Calculated properties

Q: What does PBE0 give for chalcopyrite zinc germanium diarsenide (I-42d)?
A: The theoretical smallest direct gap is 1.616 eV.
When it is measured, the band gap is 1.15 eV (chalcopyrite, 300 K).

Q: What does GW (G₀W₀@HSE06) give for perovskite rubidium calcium hydride?
A: The theoretical smallest direct gap is 6.394 eV.

Task: estimate the TPSSh result for GaAlN2 (R-3m) (at 4.5 GPa).
Answer: theoretical smallest direct gap 4.050 eV

Q: What does M11-L give for Ag₂Sr₂AsPO₈ (Amm2)?
A: The theoretical smallest direct gap is 3.121 eV.

Task: estimate the MN15-L result for ZnBe₃Se₄ (P-43m) (at 10 GPa).
Answer: theoretical smallest direct gap 2.900 eV

Task: estimate the r2SCAN result for zirconium orthogermanate (Cmmm) ((010) plane strained biaxially by -2.25%, remaining dimensions unchanged).
Answer: theoretical smallest direct gap 2.197 eV

Task: estimate the HSE06 result for Li3N (Pm-3m).
Answer: theoretical smallest direct gap 2.549 eV

Task: estimate the N12-SX result for Pt₂SnHfSe₈ (P2/m) (+2.4% uniaxial deformation along [100], cell otherwise fixed).
Answer: theoretical smallest direct gap 1.426 eV

Task: estimate the TASK result for ZnCd₃S₂Te₂ (P3m1) (at 3 GPa).
Answer: theoretical smallest direct gap 1.445 eV

Task: estimate the B3LYP result for AlGa₂B₂P₅ (Cm).
Answer: theoretical smallest direct gap 1.991 eV

Q: What does DSH give for B₂AsSb (P-4m2)?
A: The theoretical smallest direct gap is 1.413 eV.

Q: What does mBEEF give for marcasite FeS2 (Pnnm) (at 2 GPa)?
A: The theoretical smallest direct gap is 2.104 eV.

Task: estimate the HSE06 result for cadmium orthogermanate (I-42m).
Answer: theoretical smallest direct gap 3.181 eV, hole mass (harmonic mean over directions) 2.125 m_e, shear modulus (Hill average) 20.34 GPa, Young's modulus (Hill average) 56.04 GPa, elastic constant C11 113.8 GPa and elastic constant C12 76.79 GPa

Q: What does LDA give for KAgC2 (P4/mmm) (-2.25% biaxial strain in the (110) plane)?
A: The theoretical smallest direct gap is 2.246 eV.

Q: What does HSE06 give for BaLa2SnO6 (R3)?
A: The theoretical smallest direct gap is 5.068 eV.

Task: estimate the HSE06+D3 result for 1T-platinum disulphide (ε_biax = -3% in the (10-10) plane).
Answer: theoretical smallest direct gap 1.618 eV

Task: estimate the r2SCAN result for SrPb3S4 (R-3m) (+0.5% uniaxial strain along [1-100]).
Answer: theoretical smallest direct gap 1.241 eV

Q: What does r2SCAN give for HgMg2ZnSeTe3 (Amm2)?
A: The theoretical smallest direct gap is 0.935 eV.

Q: What does HSE06 give for dilithium telluride (P6₃/mmc)?
A: The theoretical smallest direct gap is 3.296 eV.

Q: What does r2SCAN0 give for GeSnO3 (R-3) (on the lattice of CdSnO3)?
A: The theoretical smallest direct gap is 2.984 eV.

Task: estimate the DSH+SOC result for AgYOS (R-3m).
Answer: theoretical smallest direct gap 2.623 eV

Q: What does HSE06 give for RhCdTlBr₆ (P312) (lattice parameters set to TlCdRhCl₆ values)?
A: The theoretical smallest direct gap is 2.599 eV.

Task: estimate the LDA result for HfZr2PbO8 (I-42m) (at 7.5 GPa).
Answer: theoretical smallest direct gap 2.308 eV

Q: What does HISS give for Zr₂SrBaO₆ (Imm2)?
A: The theoretical smallest direct gap is 5.955 eV.